DFT results

crystal & symmetry & case & theory & remark & result \\
\hline
In3BP4 & No. 25 & - & r2SCAN & - & hole conductivity effective mass (directional harmonic mean) 0.173 mₑ \\
HgZnSn2Sb4 & No. 82 & - & PBEsol & without LO-TO splitting & highest optical phonon frequency at Γ 188 1/cm \\
Li2Zn2AsP & No. 8 & +2.4% uniaxial strain along [100], other dimensions held & r2SCANh & - & calculated minimum direct band gap 1.826 eV \\
TaNbInC & No. 187 & - & r2SCAN+SOC & - & density of electronic states g(E) within roughly 0.2 eV on either side of the Fermi level 0.411 states/eV per atom \\
α-molybdenum trichloride & No. 12 & - & PBEsol+DMFT & - & maximum dynamically screened moment of a d shell in the paramagnetic state 2.019 Bohr magnetons; largest instantaneous d-electron local moment 2.411 Bohr magnetons \\
SrCuSn2Si & No. 107 & - & r2SCAN & - & crystal density 6.018 g/cc; mean nearest-neighbor separation 2.700 Å; a-axis lattice constant 4.687 Å; c-axis length 10.47 Å; first-shell ⟨d⟩ at the Cu site 2.326 Å \\
ordered Mg0.75Zn0.25O & No. 47 & - & PBEsol on HSE06 bands with spin–orbit coupling & - & orientation-averaged electron mobility at 300 K 243.5 cm²/Vs; electron mobility μe in the loading direction at T = 300 K 249.0 cm²/Vs; mean transverse electron mobility (⊥ to the loading axis, 300 K) 240.8 cm²/Vs \\
In3AlP2As2 & P3m1 & -4.5% uniaxial strain along [1-100] & HSE06 & - & a-axis lattice constant 4.037 Å; c-axis length 13.79 Å; crystal density 4.826 g/cc; mean nearest-neighbor separation 2.503 Å; minimum first-shell coordination distance d_min of P 2.427 Å; distance from phosphorus to the furthest atom in its first coordination sphere 2.568 Å \\